First-principles data

[r²SCAN] Mn substituting for Si at the coincidence interface of tetragonal MoSi2(110) with Ta-terminated WC-type TaN(0001), one solute atom per 0.71 nm², matched at 4:9 surface cells, rotated by 0.1°, TaN strained by 2.8% and 2.5% (remark: not checked against measurements; an idealized interface, with no sites tried inside the TaN): solute segregation energy to the energetically preferred site from a substitutional site in bulk MoSi2 (negative if bound) = -1.11 eV
[RPBE] S on the Si site at the (103)[010] symmetric tilt grain boundary in C11b MoSi2, 1 solute atom per 0.99 nm² (remark: not checked against measurements): solute segregation energy to the energetically preferred site from a substitutional site in bulk MoSi2 (negative if bound) = -0.31 eV
[rev-vdW-DF2] Cl substituting for Mo at the coincidence interface of tetragonal MoSi2(110) with bilayer graphene, interfacial area of 0.71 nm² per solute, 4:13 surface-cell matching, rotated 13.9°, strains of 2.1% and 1.8% applied to the graphene (remark: not checked against measurements; an idealized interface, with no sites tried inside the graphene; the solute relaxes over 1 Å off that site): solute segregation energy to the energetically preferred site from a substitutional site in bulk MoSi2 (negative if bound) = -5.04 eV